Simulation summary

## IrCoMg in #74
r2SCAN results
plasma frequency: 4.75 eV
rms Fermi velocity: 5.16 ×10⁵ m/s
resistivity times mean free path: 12.1 ×10⁻¹⁶ Ω m²
lowest plasma frequency: 3.94 eV
highest plasma frequency: 5.23 eV
resistivity times mean free path along best axis: 10.2 ×10⁻¹⁶ Ω m²

## CrPdPt2 in P4/mmm
r2SCAN results
states at Fermi level with spin-orbit coupling: 1.15 per eV per atom

## tetralithium diphosphate (Li4P2O7) in #2
r2SCAN results
elastic constant (C45): 1.0 GPa
elastic constant (C46): -1.0 GPa
elastic constant (C56): -10.9 GPa

## CdSr2TeO6 in #14
r2SCAN results
bulk over shear modulus: 2.43
longitudinal sound speed: 5.68 km/s
transverse sound speed: 2.93 km/s
mean sound speed: 3.28 km/s
Debye temperature: 407 K
minimum lattice thermal conductivity: 1.1 W/(m K)

## Pb2BO3Br in #150
r2SCAN results
distance to the next valence band: 0.61 eV

## Al2HgMg3Y2Gd in #38
r2SCAN results
volume: 24.0 Å³ per atom

## PdBaKH3 in #194
r2SCAN results
hole mass (in the ab plane): 1.0 m_e
hole mass (along c): 0.90 m_e

## Mo2YbKO8 in #60
r2SCAN results
net magnetic moment: 0.08 μB per atom

## Y4Ni3MnO12 in P-1
r²SCAN+U results
electron density of states mass: 1.6 m_e
effective density of conduction states at 300 K: 4.9e+19 per cm³
distance to the next conduction band of its spin: 0.19 eV
distance to the conduction bottom of the other spin: 1.23 eV
hole mass: 1.2 m_e
hole density of states mass: 1.1 m_e

## Ca3NiIn3Si2 in P-62m
r2SCAN results
electrons per atom (filled shells, Ni 3d): 9.0
band centre from the Fermi level (filled shells, Ni 3d): -1.34 eV
electrons per atom (filled shells, In 5s): 1.2
band centre from the Fermi level (filled shells, In 5s): -5.71 eV
electrons per atom (filled shells, In 5p): 2.5
band centre from the Fermi level (filled shells, In 5p): -2.81 eV

## PdTi3C in #12
r2SCAN results
mean Bader basin volume (Ti): 11.1 Å³
mean Bader basin volume (Pd): 23.6 Å³
mean Bader basin volume (C): 13.7 Å³

## C10H8BrNO2 in #2
r²SCAN+rVV10 results
nearest neighbours (C–Br): 1.91 Å